Mo8Ta3 in C2/m, #12 was studied in r2SCAN meta-GGA, where its mean Bader charge (Ta) equals 0.61 e and its mean Bader charge (Mo) equals -0.23 e. K2FeF5·H2O in C2/c, #15 was studied in HSE06 hybrid DFT, where its calculated least direct gap equals 5.13 eV.